{"formula": "Mn4PdS8", "sg": "C2/m", "xc": "r²SCAN", "energy of formation [eV/atom]": -0.75}
{"formula": "B6Ta3Ti2", "sg": "Cmmm, No. 65", "xc": "r²SCAN", "energy of formation [eV/atom]": -0.94}
{"formula": "Hg2O3Zn", "sg": "Cmc2_1, No. 36", "xc": "r²SCAN", "energy of formation [eV/atom]": -0.70}
{"formula": "BaCu2Ge", "sg": "R-3m, No. 166", "xc": "r²SCAN", "energy of formation [eV/atom]": -0.28}
{"formula": "Nb4O5", "sg": "P4_2/nmc, No. 137", "xc": "r²SCAN", "energy of formation [eV/atom]": -2.41}
{"formula": "Ag2Se (disilver selenide)", "sg": "Pnma, No. 62", "experiment": "Ag2Se (P212121): formation enthalpy -9 kcal/mol (298 K)", "xc": "r²SCAN", "energy of formation [eV/atom]": -0.12}
{"formula": "KSe8Sn4", "sg": "R-3m, No. 166", "xc": "r²SCAN", "energy of formation [eV/atom]": -0.57}
{"formula": "GdZn2", "sg": "Imma", "xc": "r²SCAN", "energy of formation [eV/atom]": -0.41}
{"formula": "SbSr", "sg": "P-62m, No. 189", "xc": "r²SCAN", "energy of formation [eV/atom]": -1.17}
{"formula": "Fe4CoSn", "sg": "P4/mmm", "xc": "r²SCAN", "energy of formation [eV/atom]": 0.11}
{"formula": "Ca3Al2O6 (C3A)", "sg": "P2_1, No. 4", "experiment": "Ca3Al2O6 (Pa-3): formation enthalpy -3587.8 kJ/mol (298.15 K)", "xc": "r2SCANh", "energy of formation [eV/atom]": -3.22}
{"formula": "AlOsSc2", "sg": "P4/mmm, No. 123", "xc": "r²SCAN", "energy of formation [eV/atom]": -0.56}
{"formula": "BiNiO3 (bismuth nickel oxide)", "sg": "P2_1/c, No. 14", "xc": "r2SCAN+rVV10", "energy of formation [eV/atom]": -1.22}
{"formula": "KCuTe", "sg": "P63/mmc", "xc": "r2SCAN+rVV10", "energy of formation [eV/atom]": -0.69}
{"formula": "Mn7O24P6", "sg": "P-1, No. 2", "xc": "r²SCAN", "energy of formation [eV/atom]": -2.30}
{"formula": "CCaCo", "sg": "P2_1/c, No. 14", "xc": "r²SCAN", "energy of formation [eV/atom]": -0.12}
{"formula": "Ag2CdSiS4", "sg": "I-42m", "xc": "r2SCAN+rVV10", "energy of formation [eV/atom]": -0.55}
{"formula": "Al2Ge2Na", "sg": "P6_3/mmc, No. 194", "xc": "r²SCAN", "energy of formation [eV/atom]": -0.13}
{"formula": "CuGaTe4Zn2", "sg": "I-42m, No. 121", "xc": "HSEsol", "energy of formation [eV/atom]": -0.49}
{"formula": "Se4Sn3Sr", "sg": "Pm-3m, No. 221", "xc": "r²SCAN", "energy of formation [eV/atom]": -0.90}
{"formula": "LaRhSn", "sg": "P-62m, No. 189", "xc": "r2SCAN+rVV10", "energy of formation [eV/atom]": -0.95}
{"formula": "Pd5B3", "sg": "I4/mcm", "xc": "r²SCAN", "energy of formation [eV/atom]": -0.02}
{"formula": "CePtSi2", "sg": "Cmcm, No. 63", "xc": "r²SCAN", "energy of formation [eV/atom]": -1.07}
{"formula": "ScCo3B2", "sg": "P6/mmm", "xc": "r²SCAN", "energy of formation [eV/atom]": -0.46}
{"formula": "Co4La3Si4", "sg": "Immm, No. 71", "xc": "r²SCAN", "energy of formation [eV/atom]": -0.54}
{"formula": "PaPt2Al", "sg": "P63/mmc", "xc": "r²SCAN", "energy of formation [eV/atom]": -1.11}
{"formula": "AsS2Sc3", "sg": "P-3m1, No. 164", "xc": "r²SCAN", "energy of formation [eV/atom]": -1.95}
{"formula": "BeK4P2", "sg": "R-3m, No. 166", "xc": "HSE06+D3", "energy of formation [eV/atom]": -0.46}
{"formula": "Pd2S3Tl", "sg": "P-3m1, No. 164", "xc": "r²SCAN", "energy of formation [eV/atom]": -0.46}
{"formula": "Ba3Lu4O9", "sg": "R3, No. 146", "xc": "r²SCAN", "energy of formation [eV/atom]": -3.47}
{"formula": "Y2PbTe", "sg": "I41/amd", "xc": "r2SCAN+rVV10", "energy of formation [eV/atom]": -1.23}
{"formula": "HfSe6Zr2", "sg": "P-3m1, No. 164", "xc": "rev-vdW-DF2", "energy of formation [eV/atom]": -1.36}